First-principles data

Task: estimate the r²SCAN result for Zn2In2O5 in P63/mmc.
Answer: E_above_hull 97 meV per atom, atomization energy per atom 4.10 eV atom⁻¹ and D_calc 6.30 g/cm^3

Task: estimate the r²SCAN result for ScPd2In2 in R-3m.
Answer: In 5p orbital occupancy per atom 2.3 and barycentre of the filled part of the In 5p band referenced to the Fermi energy -3.38 eV

Q: What does r2SCAN+rVV10 shifted to the HSE06 gap give for La2OBr3 in C2/m?
A: The index of refraction at 589 nm almost perpendicular to the ab-plane is 2.43, the refractive index at 589 nm in a direction 7° from the a axis is 1.87 and the index of refraction for b-polarized light (589 nm) is 3.32.

Task: estimate the r²SCAN result for WCrB in Pmma.
Answer: DOS at EF 0.39 per eV per atom

Q: What does r2SCAN+U give for K2PuBr4Cl2 in C2/m?
A: The Vzz(K) is -1.03 ×10²¹ V/m², the K quadrupolar asymmetry parameter ηQ is 0.17, the magnitude of e²qQ/h at the K site is 1.50 MHz, the highest nuclear quadrupole resonance frequency of potassium is 0.755 MHz, the Vzz(Br) is 9.67 ×10²¹ V/m² and the Br quadrupolar asymmetry parameter ηQ is 0.41.

Q: What does r²SCAN give for YRh3H6 in R32?
A: The volume-normalised absorption cross-section of a small spherical particle in water over 400–700 nm is 24 μm²/μm³ and the volume-normalised absorption cross-section of a small spherical particle in water over 700–1350 nm is 8.2 μm²/μm³.

Task: estimate the r2SCAN+rVV10 result for C14H12O8S4 in P-1.
Answer: C 2p orbital occupancy per atom 2.3, occupied C 2p band centre relative to the VBM -6.79 eV, H 1s orbital occupancy per atom 0.6, occupied H 1s band centre relative to the VBM -6.50 eV, O 2p orbital occupancy per atom 4.3 and occupied O 2p band centre relative to the VBM -5.62 eV

Q: What does HSE give for C3H10BaNO9P3 in P-1?
A: The calculated bandgap is 7.67 eV.